Calculated properties

At the rev-vdW-DF2 level, the band of the symmetric C-H stretch of CH2 bonded to C and N (2 modes per cell) at the reacting site before the step O-H* + (O)2Hf(NEtMe)2* → (O)3Hf(NEtMe)* + HNEtMe (earlier: Hf(NEtMe)4 binds at O-H and loses NEtMe as HNEtMe, then the grafted group loses NEtMe as HNEtMe to another O-H) on amorphous SiO2 with 4.1 OH per nm² (1.5 nm² cell) (remark: one small patch, and a learned potential made the glass) shows a d_avg of the bonds involved in the stretching mode of 1.110 Å.